Computed values

Within DFT-r2SCAN, C trapped at a vacancy of Al in TiAl (P4/mmm) (C next to 4 Ti and 1 Al) (remark: run without spin, though r2SCAN would give the crystal moments) is found to have a shortest C-Ti distance of 2.04 Å, a shortest C-Al distance of 2.04 Å, a distance of C from the nearest ideal Ti site (an occupied one) of 1.99 Å and a distance of C from the nearest vacated Al site of 2.1 Å.

Within DFT-r2SCAN, an interstitial C atom in titanium monosilicide (#62) (a further low-energy site, C surrounded by 4 Ti and 2 Si, offset 1.78 Å from the closest undisplaced Ti position) is found to have a shortest C-Ti distance of 1.98 Å and a shortest C-Si distance of 2.03 Å.